Sr3Zn2Ge2 (space group C2/m, #12); DFT-r2SCAN; density of states at the Fermi level 0.46 per eV per atom
BaMoFeP2 (space group I-4m2); DFT-r2SCAN; intraband plasma frequency 2.47 eV; r.m.s. Fermi speed 3.56 ×10⁵ m/s; λ × ρ0 30.6 ×10⁻¹⁶ Ω m²; smallest intraband plasma frequency 1.23 eV; plasma frequency along the direction where it is highest 2.90 eV; resistivity scaling figure of merit ρλ for the best axis 22.4 ×10⁻¹⁶ Ω m²
BiGaO3 (space group R3c, #161); DFT-r2SCAN; band gap Eg neglecting spin-orbit coupling (r2SCAN) 3.60 eV
NbFeRhIr (space group I-4m2, #119); DFT-r2SCAN; shear modulus μ 105 GPa; Young's modulus E 275 GPa; Poisson's ratio σ 0.31; mass density 12.7 g cm⁻³; B 243 GPa; universal anisotropy index A^U 0.52
Na2CrSnBr6 (space group P1, #1); r2SCAN+U+rVV10 shifted to the HSE06 gap; calculated absorption onset energy minus bandgap 0.08 eV; direct absorption onset at α = 10 μm⁻¹ 3.39 eV; α_direct at λ = 589 nm 0.00 per μm; ideal solar cell efficiency η (thickness L = 0.5 μm, direct absorption) 9.1 %
Rb3KMg2Cl8 (space group P-3m1, #164); r2SCAN+rVV10; m* of holes parallel to the (001) plane 29 mₑ; mh* along c 35 mₑ
Ba9Sb3N2 (space group P-3m1, #164); r2SCAN+rVV10; volume magnetization μ0M 0.025 T; electron spin polarisation at εF 4 %
CaSc4Al5 (space group P4/mmm, #123); DFT-r2SCAN (remark: metallic, and in good metals electrons carry most of the heat); Pugh's ductility index (B/G) 1.67; P-wave velocity VP 6.54 km/s; transverse wave speed cT 3.77 km/s; mean sound velocity vm 4.19 km/s; Debye temperature 457 K; lower limit of lattice thermal conductivity 1.1 W/(m K)
FeIr2Pt (space group P2/m); DFT-r2SCAN; occupation n_3d per Fe atom 6.5; band center ε_3d − EF of occupied Fe states -3.72 eV; occupation n_5d per Ir atom 7.9; band center ε_5d − EF of occupied Ir states -3.52 eV; occupation n_5d per Pt atom 8.9; band center ε_5d − EF of occupied Pt states -4.28 eV
Y2Ni4GeSb3 (space group P-4m2); DFT-r2SCAN; E_form -0.65 eV per atom
C8H12N2O8Zn (space group P2_1/c, #14); r2SCAN+rVV10; m*_DOS (electrons) 15 mₑ; effective density of states in the conduction band at 300 K 1.4e+21 cm^-3; CB1–CB2 separation 0.00 eV; valence-band hole effective mass 15 mₑ; mdh* 15 mₑ; NV (300 K) 1.4e+21 cm^-3
Sr2LaPtO6 (space group P2_1/c, #14); DFT-r2SCAN; density of states at the Fermi level 0.36 per eV per atom
(NH4)2NaInF6 (space group Fm-3m, #225); DFT-r2SCAN; electron effective mass 0.57 mₑ
Ce5PuP6 (space group C2/m, #12); DFT-r2SCAN; magnitude of the spin contribution to the cerium magnetic moment in the presence of SOC 0.83 Bohr magnetons; magnitude of the spin contribution to the plutonium magnetic moment in the presence of SOC 4.54 Bohr magnetons
Ti6WRh5 (space group Cmmm); DFT-r2SCAN; bulk modulus K 206 GPa
(H3O)HSO4 (space group P2_12_12_1, #19); DFT-r2SCAN; band gap Eg neglecting spin-orbit coupling (r2SCAN) 6.72 eV
Zr3Ni3Bi4 (space group I-43d); DFT-r2SCAN; atomic volume 20.2 A^3/atom
Sr3Pd2Ge4 (space group C2/m, #12); DFT-r2SCAN; occupation n_4d per Pd atom 9.4; band center ε_4d − EF of occupied Pd states -3.26 eV; occupation n_4s per Ge atom 1.5; band center ε_4s − EF of occupied Ge states -8.53 eV; occupation n_4p per Ge atom 3.3; band center ε_4p − EF of occupied Ge states -2.49 eV
Na2CoU2(C2O4)6·4H2O (space group P-1, #2); r2SCAN+U; bulk modulus K 42 GPa
SrMn3Ge2 (space group P6_3/mmc, #194); DFT-r2SCAN; atomic volume 20.0 A^3/atom
Ni2Rh2Ir5 (space group C2/m, #12); DFT-r2SCAN; average Bader volume per Ni atom 10.0 Å^3; average Bader volume per Rh atom 13.6 Å^3; average Bader volume per Ir atom 14.7 Å^3
TiNiCuIn (space group F-43m); DFT-r2SCAN; orbital-resolved DOS at EF for Ti 3d (eV⁻¹ per Ti atom) 0.98; orbital-resolved DOS at EF for Ni 3d (eV⁻¹ per Ni atom) 0.38; orbital-resolved DOS at EF for Cu 3d (eV⁻¹ per Cu atom) 0.14; orbital-resolved DOS at EF for In 5s (eV⁻¹ per In atom) 0.010; orbital-resolved DOS at EF for In 5p (eV⁻¹ per In atom) 0.20
Sr2CdSnCl8 (space group P2/m, #10); r2SCAN+rVV10; nearest-neighbour Cd–Cl distance 2.63 Å; nearest-neighbour Sn–Cl distance 2.79 Å; nearest-neighbour Sr–Cl distance 2.86 Å
Fe2CrSe4 (space group P-1, #2); r2SCAN + spin-orbit coupling; magnetocrystalline anisotropy coefficient 0.59 MJ/m³; magneto-crystalline anisotropy energy E_MCA 0.17 meV per magnetic atom